Calculated properties

Calculations on Mo<sub>3</sub>PtSe<sub>4</sub>Te<sub>4</sub> (space group R3m) with DFT (LDA) yield a D(E) averaged from about 0.4 eV below to about 0.4 eV above E<sub>F</sub> of 0.395 states/eV per atom.

With DFT-PBEsol, we obtain for the (101) face of intermetallic Ru<sub>2</sub>Al<sub>3</sub> (space group I4/mmm) (slab thickness = 9.0 Å) a D(E) averaged from about 0.2 eV below to about 0.2 eV above E<sub>F</sub> of 0.444 states/eV per atom.

Calculations on the (010) face of Ga<sub>2</sub>In<sub>2</sub>STe<sub>5</sub> (space group Cm) (slab thickness = 4.2 Å) with DFT-PBEsol yield a surface energy γ of 0.19 J/m^2.

Calculations on intermetallic RuCo<sub>2</sub>Ni<sub>2</sub>Al<sub>5</sub> (space group P4mm) with hybrid DFT (HSE06) yield a total magnetic moment per atom of 0.20 Bohr magnetons per atom.

Calculations on a neutral Ir vacancy defect (Vac<sub>Ir</sub>) in intermetallic ZrIrIn<sub>5</sub> (space group P4/mmm) (pure-element reservoirs, 28-atom supercell) with DFT-PBEsol yield a formation energy of 0.96 eV.

With PET-MAD-S 1.6 (machine-learned potential), we obtain for a substitutional Sb impurity at the Zn site (Sb<sub>Zn</sub>) in chalcopyrite As<sub>2</sub>SiZn (1/16 substitution) a substitution energy E<sub>sub</sub> of 3.07 eV.

With hybrid DFT (HSE06), we obtain for a neutral Se vacancy (site 2 of 7) in WMo3SSe7 (space group P3m1) (36-atom cell, from the pure elements) (remark: doubtful: it includes the strain energy of another functional's geometry) a formation energy of 3.12 eV.

Calculations on a neutral Ta vacancy defect (Vac<sub>Ta</sub>) in intermetallic MgTaPd<sub>6</sub> (space group P4/mmm) (pure-element reservoirs, 32-atom supercell) with DFT-PBEsol yield a formation energy of 4.25 eV.

Calculations on the (110) face of intermetallic Pt<sub>4</sub>Cu (space group I4/m) (slab thickness = 12.9 Å) with DFT (r2SCAN) yield a surface energy γ of 2.28 J/m^2.

Calculations on a sheet of Al3B5N5P3 (space group Cm) (1 layer) with DFT (LDA) yield a calculated E<sub>g</sub>^dir of 1.996 eV.

Calculations on the (001) face of calcium scandium oxide (Ca<sub>2</sub>ScO<sub>3</sub>) (space group Immm) (slab thickness = 19.7 Å) with HSE03 yield a calculated energy band gap of 0.00 eV.

Calculations on silver zinc arsenide (Ag<sub>5</sub>ZnAs) (space group P4/mmm) with hybrid DFT (HSE06) yield a D(E) averaged from about 0.4 eV below to about 0.4 eV above E<sub>F</sub> of 0.237 states/eV per atom.

With AK13, we obtain for Mg2Ge3O8 (space group C2/m) a one-third of the trace of the high-frequency dielectric tensor of 3.036 and a direction-averaged n(0) of 1.742.

Calculations on Fe substituting for Pd in PdIn (space group Pm-3m) (6.25% Fe) with PBEsol+DMFT yield a largest paramagnetic-state d-shell local moment at long times of 2.068 μ_B and a max. d-shell μ<sub>inst</sub> of 2.377 μ_B.

With DFT (r2SCAN), we obtain for the (100) face of intermetallic Ba<sub>4</sub>Sr<sub>4</sub>Ca<sub>5</sub> (space group I4/m) (slab thickness = 14.8 Å) a vacuum work function of 2.34 eV.

Calculations on the (010) face of intermetallic Ag<sub>2</sub>In (space group Pnma) (slab thickness = 6.3 Å) with DFT (LDA) (remark: doubtful) yield a D(E) averaged from about 0.2 eV below to about 0.2 eV above E<sub>F</sub> of 0.371 states/eV per atom.

With MACE-MPA-0 (machine-learned potential), we obtain for a substitutional Pb impurity at the B site (Pb<sub>B</sub>) (4-fold site) in magnesium boride (MgB<sub>4</sub>) (space group Pnma) (1/32 substitution) a substitution energy E<sub>sub</sub> of 5.06 eV.

Calculations on a neutral Pb vacancy defect (Vac<sub>Pb</sub>) (site 3 of 3) in Pb<sub>6</sub>S<sub>5</sub>Se (space group P-3m1) (simulation box of 36 atoms) with hybrid DFT (HSE06) yield a calculated largest gap near E<sub>F</sub> of 0.972 eV.

Calculations on Cd<sub>3</sub>HgSeTe<sub>3</sub> (space group P3m1) with DFT (r2SCAN) yield a calculated largest gap near E<sub>F</sub> of 0.321 eV and a calculated highest occupied to lowest unoccupied eigenvalue gap of 0.321 eV.

Calculations on As<sub>2</sub>C<sub>2</sub>Nb<sub>5</sub>Ti (space group Amm2) with PBEsol+DMFT yield a largest paramagnetic-state d-shell local moment at long times of 0.080 μ_B, a max. d-shell μ<sub>inst</sub> of 1.713 μ_B and a m*/m<sub>band</sub> of 1.094.

With BEEF-vdW, we obtain for Ta3Mo (space group P21/m) (remark: doubtful: it includes the strain energy of another functional's geometry) an E<sub>form</sub> of -0.10 eV atom⁻¹.

With hybrid DFT (HSE06), we obtain for neutral Ta on the Al site (Ta<sub>Al</sub>) (site 3 of 6) in intermetallic TaNb<sub>3</sub>Al<sub>12</sub> (space group P2/m) (pure-element reservoirs, 32-atom supercell) (remark: doubtful: it includes the strain energy of another functional's geometry) a formation energy of 1.94 eV.

Calculations on a neutral H interstitial (H<sub>i</sub>) in GeLa<sub>8</sub>Se<sub>7</sub> (space group I4/mmm) (simulation box of 32 atoms) with hybrid DFT (HSE06) yield a D(E) averaged from about 0.4 eV below to about 0.4 eV above E<sub>F</sub> of 0.414 states/eV per atom.

Calculations on the (11-20) face of HNaS (space group R3m) (slab thickness = 15.5 Å) with DFT-PBEsol yield an E<sub>vac</sub> − E<sub>CBM</sub> of 2.29 eV.

With DFT (r2SCAN), we obtain for a substitutional Zn impurity at the Al site (Zn<sub>Al</sub>) (next to 8 Al and 4 W) in intermetallic W<sub>2</sub>RuAl<sub>5</sub> (space group P4/mmm) (1/20 substitution) a D(E) averaged from about 0.4 eV below to about 0.4 eV above E<sub>F</sub> of 0.528 states/eV per atom.

With PET-OMAD-S (machine-learned potential), we obtain for intermetallic MgZrPtPd (space group F-43m) an E<sub>form</sub> of -0.86 eV atom⁻¹.

With vdW-DF, we obtain for the (100) face of intermetallic LaScTiIr<sub>2</sub> (space group I-4m2) (slab thickness = 4.3 Å) a vacuum work function of 2.30 eV.

Calculations on the (001) face of cesium gold fluoride (CsAu<sub>2</sub>F<sub>7</sub>) (space group C2/c) (slab thickness = 6.3 Å) with DFT-PBEsol yield a calculated energy band gap of 2.14 eV.

With hybrid DFT (HSE06), we obtain for Ba3SrLa2O6 (space group C2) (remark: doubtful: it includes the strain energy of another functional's geometry) a ΔH<sub>mix</sub> relative to Ba<sub>2</sub>LaO<sub>3</sub> (Immm) and Sr<sub>2</sub>LaO<sub>3</sub> (Immm) of 4.670 meV per atom.

With DFT-PBEsol, we obtain for Nb2Ni (space group I4/mcm) a mean atomic volume of 15.2 Å³/atom.

Calculations on the (110) face of intermetallic Ti<sub>4</sub>Co<sub>5</sub>Ag (space group P4/mmm) (slab thickness = 8.4 Å) with DFT (r2SCAN) yield an average nearest-neighbor distance of 2.394 Å, a film thickness measured between the outermost atomic centers of 6.453 Å and a shortest interatomic distance of 2.226 Å.

With PET-MAD-S 1.6 (machine-learned potential), we obtain for a neutral N interstitial in MgAuCu2 (space group P4/mmm) (32-atom cell, from the pure elements) a formation energy of 0.49 eV.